DFT results

Formula  Space group  Theory  Result
Mg2TaNi3Sb3  Cc  r2SCAN  46 component of the elastic stiffness tensor in Voigt notation -1.0 GPa
La2B4O9  P-1, no. 2  r2SCAN  11 component of the elastic stiffness tensor in Voigt notation 283 GPa; 12 component of the elastic stiffness tensor in Voigt notation 78.6 GPa; 13 component of the elastic stiffness tensor in Voigt notation 91.5 GPa; 22 component of the elastic stiffness tensor in Voigt notation 223 GPa; 23 component of the elastic stiffness tensor in Voigt notation 105 GPa; 33 component of the elastic stiffness tensor in Voigt notation 261 GPa